Computed values

Formula, System, Method, Remark, Plane-resolved DOS at E = EF in cation plane no. 1 [per eV per cation], Plane-resolved DOS at E = EF in cation plane no. 2 [per eV per cation], Plane-resolved DOS at E = EF in cation plane no. 3 [per eV per cation], Plane-resolved DOS at E = EF in cation plane no. 4 [per eV per cation], Plane-resolved DOS at E = EF in cation plane no. 5 [per eV per cation], Plane-resolved DOS at E = EF in cation plane no. 6 [per eV per cation]
a shorted capacitor of polar (Pca21) Hf0.5Zr0.5O2 (111) between Ru(0001) electrodes, "6 cation planes thick, ordered alloy, hcp Ru strained to fit the film, abrupt single-domain model, polarization counted from cubic fluorite, with W in place of the metal of the electrode's first plane at its top interface, polarized away from the top interface, planes counted from the interface that the polarization points away from", r²SCAN+rVV10, not checked against measurements, 0.098, 0.0046, 0.00025, 0.00034, 0.0063, 0.13